First-principles data

## alpha-Al2O3 (space group R-3c), Ge on Al's site next to Zn on Al's site, charge +1, spin 1/2, about C1 symmetry, nucleus: O with 3 Al at 1.86 to 1.96 Å and 1 Zn at 2.08 Å, with the most spin
DD-PBE0 on HSE06 geometries results
¹⁷O A_iso: -31.7 MHz
electron–nuclear dipolar coupling constant T for ¹⁷O (A∥ = A_iso + 2T): -38.0 MHz
¹⁷O quadrupole coupling constant: -3.69 MHz
Voronoi spin population of the atom: 0.225 electrons

## monoclinic HfO2 (space group P21/c), C on O's site next to W on Hf's site, charge +1, spin 1/2, on the O site with 4 Hf at a mean 2.20 Å, about C1 symmetry, nucleus: O with 3 Hf at 2.15 to 2.27 Å, 1 W at 2.20 Å, 1 C at 2.44 Å and 1 O at 2.44 Å, 2.44 Å from the atom with the most spin
DD-PBE0 on HSE06 geometries results
remark: this charge is never the stable one
¹⁷O A_iso: -43.0 MHz
electron–nuclear dipolar coupling constant T for ¹⁷O (A∥ = A_iso + 2T): -15.7 MHz
¹⁷O quadrupole coupling constant: -2.84 MHz
Voronoi spin population of the atom: 0.096 electrons